{"compound": "H/Ru(0001) (1 ML, fcc hollow)", "system": "C atom (in C4HF6; bonded to 3 F and C) of reacted hexafluorobutadiene (turned into C4HF6 (with H from the slab, on Ru)), surface coverage 0.99 nm⁻²", "method": "r2SCAN+rVV10", "remark": "other products may be lower", "shortest C-F bond distance [Å]": 1.34, "longest C–F bond length [Å]": 1.35, "interatomic distance between bonded C atoms [Å]": 1.52, "height along the surface normal, measured from the adsorbate-free slab's topmost heavy atom [Å]": 3.3}
{"compound": "O(2×1)/Mo(110) with threefold-hollow adsorption at θ_O = 0.5", "system": "C atom (bonded to 3 F and C) of intact adsorbed CF3COOH, surface coverage 0.89 nm⁻²", "method": "r2SCAN+rVV10", "remark": "at best metastable, as a reacted form is lower", "shortest C-F bond distance [Å]": 1.33, "longest C–F bond length [Å]": 1.34, "interatomic distance between bonded C atoms [Å]": 1.54, "height along the surface normal, measured from the adsorbate-free slab's topmost heavy atom [Å]": 3.0}
{"compound": "Si0.5Ge0.5(100)-(2×1):H with one H per dimer atom", "system": "C atom (in C5H3F6O2; bonded to 3 F and C; one of 2 alike) of reacted hexafluoroacetylacetone (enol) (turned into C5H3F6O2 (with H from the slab, on Si)), surface coverage 0.82 nm⁻²", "method": "r2SCAN+rVV10", "remark": "one random arrangement of the alloy; other products may be lower", "shortest C-F bond distance [Å]": 1.34, "longest C–F bond length [Å]": 1.35, "interatomic distance between bonded C atoms [Å]": 1.51, "height along the surface normal, measured from the adsorbate-free slab's topmost heavy atom [Å]": 4.4}
{"compound": "pristine C54 TiSi2(001)", "system": "C atom (bonded to 2 F and C) of intact adsorbed hexafluorobutadiene, surface coverage 0.64 nm⁻²", "method": "r2SCAN+rVV10", "remark": "the thin slab distorts; the surface is metastable, as it has a lower form; at best metastable, as a reacted form is lower", "shortest C-F bond distance [Å]": 1.30, "longest C–F bond length [Å]": 1.33, "interatomic distance between bonded C atoms [Å]": 1.34, "height along the surface normal, measured from the adsorbate-free slab's topmost heavy atom [Å]": 3.3}